First-principles data

Calculations on ZrPdGe in P-6m2 with DFT (r2SCAN) yield a density of states within about 0.2 eV of the Fermi energy of 0.404 states/eV per atom, a mean Fermi speed of 4.919 10⁵ m/s, a polycrystalline shear modulus in the Voigt-Reuss-Hill approximation of 66.21 GPa, an isotropic Young's modulus in the Voigt–Reuss–Hill (VRH) scheme of 173.5 GPa, a total energy with respect to the Pnma structure of 114.5 meV/atom and a Poisson's ratio ν<sub>H</sub> in the Hill approximation of 0.310.
Calculations on ReMo₃S₆Te₂ in Cm (P = 2 GPa) with DFT (LDA) yield a density of states within about 0.4 eV of the Fermi energy of 0.251 states/eV per atom.
With DFT (r2SCAN), we obtain for MnFe<sub>3</sub>B<sub>4</sub> in Cm a density of states within about 0.4 eV of the Fermi energy of 0.423 states/eV per atom, a spin polarization P close to the Fermi level of -34.33 %, a largest atomic spin magnetic moment of 2.427 μB and a ΔE vs. Pmm2 order of -1.745 meV/atom.
With DFT-PBEsol, we obtain for Ir<sub>7</sub>Pb in Fm-3m (remark: without LO-TO splitting) a highest-frequency Γ mode without LO–TO splitting of 212 1/cm.
With GW (G0W0@PBE), we obtain for MoH3F3 in R3m (at 8 GPa) a calculated direct band gap of 5.133 eV.
Calculations on PbTi<sub>2</sub>GeO<sub>6</sub> in Fm-3m (at p = 8 GPa) with B3PW91 yield a calculated direct band gap of 3.471 eV.
With DFT-PBEsol, we obtain for Ag2MgSnS4 in I-42m a ΔH<sub>f</sub> of -0.54 eV atom⁻¹.
With DFT (LDA), we obtain for SrAg<sub>2</sub>Te<sub>2</sub> in C2/c a calculated VBM–CBM gap of 0.87 eV.
With DFT-PBEsol, we obtain for Zr<sub>4</sub>Ru<sub>8</sub>SnGe<sub>3</sub> in Pm-3m a ΔH<sub>f</sub> of -0.61 eV atom⁻¹.
Calculations on BaGa<sub>4</sub>O<sub>7</sub> in Pmn2<sub>1</sub> (+1% isotropic strain within the (001) plane) with DFT-PBEsol yield an average volume per atom of 14.4 Å^3/atom.
Calculations on Nd<sub>2</sub>Co<sub>2</sub>Al in Immm (at p = 5 GPa) with SOGGA (remark: doubtful: the average over energy may be far from the value at the Fermi level itself, and can even change the other way) yield a density of states within about 0.2 eV of the Fermi energy of 2.902 states/eV per atom.
Calculations on Co<sub>3</sub>RuNi<sub>4</sub>Si<sub>4</sub> in P-1 (-2% isotropic strain within the (100) plane) with DFT (r2SCAN) yield a density of states within about 0.4 eV of the Fermi energy of 0.737 states/eV per atom, a strain energy of 9.287 meV/atom and a half-trace of the in-plane stress tensor (compression negative) of -6.810 GPa.
With DFT (r2SCAN), we obtain for TaRuCoGa in F-43m (-1% isotropic strain within the (111) plane) a density of states within about 0.2 eV of the Fermi energy of 0.328 states/eV per atom, a mean Fermi speed of 3.860 10⁵ m/s, a spin polarization P close to the Fermi level of 97.53 %, a largest atomic spin magnetic moment of 1.128 μB, a μ<sub>orb</sub> of the most magnetic element of 0.044 μB and a strain energy of 3.796 meV/atom.
Calculations on ordered PbSe<sub>0.5</sub>Te<sub>0.5</sub> in P3m1 with MACE-MPA-0 (machine-learned potential) yield an average volume per atom of 41.4 Å^3/atom.
Calculations on CsHN<sub>2</sub>MoO<sub>9</sub> in P2<sub>1</sub>/c with DFT (r2SCAN) yield an average N-site bond length (4 nearest neighbors) of 1.521 Å.
With DFT (r2SCAN), we obtain for MgZnSnAl<sub>2</sub> in I4mm an average volume per atom of 20.5 Å^3/atom.
Calculations on UNiSb2 in P4/nmm with PBEsol+SOC (remark: not the ground state) yield a net magnetization of 0.32 Bohr magnetons per atom.
Calculations on Cd<sub>2</sub>HgZnS<sub>4</sub> in Pm (-3% isotropic strain within the (001) plane) with GLLB-SC yield a m<sub>e</sub>* of 0.15 mₑ.
Calculations on Cu<sub>2</sub>CoCl<sub>4</sub> in I-42m with DFT (r2SCAN) yield a ΔH<sub>f</sub> of -0.77 eV atom⁻¹.
With mBJ, we obtain for C40 CrSi2 in P6222 (+2% uniaxial strain along [11-20], other dimensions held) a calculated VBM–CBM gap of 0.53 eV. In the lab, unstrained CrSi2 (C40, P6222) shows a band gap of 0.35 eV (single crystal).
Calculations on CaTi2O4-type iron(II,III) oxide with DFT (r2SCAN) (remark: not the ground state) yield a cell parameter a of 2.869 Å, a unit-cell edge length b of 9.676 Å, a unit cell dimension c of 9.855 Å, a D<sub>calc</sub> of 5.622 g/cm^3, an average nearest-neighbor distance of 2.027 Å and a smallest first-neighbour distance of iron of 1.990 Å. As measured, Fe3O4 (inverse spinel, Fd-3m) has a density of 5.2 g/cm³.
Calculations on PoBiBr in P3m1 with vdW-DF-cx yield a ΔH<sub>f</sub> of -0.65 eV atom⁻¹.
With DFT (LDA), we obtain for CdZn<sub>2</sub>STe<sub>2</sub> in C222 (-2% isotropic strain within the (001) plane) an average volume per atom of 23.1 Å^3/atom.
Calculations on stannite Cu<sub>2</sub>CdSiTe<sub>4</sub> (+2.4% isotropic strain within the (110) plane) with DFT (r2SCAN) yield a calculated VBM–CBM gap of 0.43 eV.